DFT results

Compound & Symmetry & Functional & Density of states within about 0.2 eV of the Fermi level [states/eV per atom] & Spin polarisation near the Fermi level [%] & Largest spin moment on one atom [μB] \\
\hline
Co$_3$CuAg$_4$ & P3m1 & optB86b-vdW & 0.667 & -53.08 & 1.687 \\